First-principles data

## Dy2 Rb3 Se6 Sm1 (C2/m)
r2SCAN+rVV10 results
conduction-band effective mass: 0.52 m0

## Cl1 I5 Pa1 Rb2 (I4mm)
r2SCAN+rVV10 results
conduction-band effective mass: 28.00 m0

## Tl3ScPu2S6 (C2/m)
r2SCAN+rVV10 results
conduction-band effective mass: 48.00 m0

## LSO (lutetium monosilicate)
r²SCAN results
conduction-band effective mass: 0.48 m0

## As1 K2 Na1 (P63/mmc)
r2SCAN+rVV10 results
conduction-band effective mass: 0.16 m0

## hexagonal perovskite Ba5Ta4O15
r²SCAN results
conduction-band effective mass: 1.40 m0

## thulium(III) formate (R3m)
r²SCAN results
conduction-band effective mass: 1.30 m0

## F1 In1 Mo1 O4 (C2/m)
r²SCAN results
conduction-band effective mass: 3.30 m0

## K2 Mn1 S6 Zr2 (C2/m)
r2SCAN+rVV10 results
conduction-band effective mass: 1.10 m0

## C10H10N2O3 (P-1)
r2SCAN+rVV10 results
conduction-band effective mass: 2.40 m0

## C6H14N4O8S2 (Cc)
r2SCAN+rVV10 results
conduction-band effective mass: 22.00 m0

## K1 O5 Sb3 (P21/c)
r²SCAN results
conduction-band effective mass: 2.10 m0

## O4 Rb4 Ru1 (C2/m)
r²SCAN results
conduction-band effective mass: 19.00 m0

## strontium titanium trioxide (P63/mmc)
r²SCAN results
conduction-band effective mass: 0.80 m0
lab value: SrTiO3 (Pm-3m): electron mass = 1.3 m_e (density-of-states, degenerate n-type, Schottky barrier tunnelling)

## Cs2 Ni2 Pd1 S4 (Fmmm)
r2SCAN+rVV10 results
conduction-band effective mass: 1.20 m0

## C5H15B10IO2 (P-1)
r2SCAN+rVV10 results
conduction-band effective mass: 7.80 m0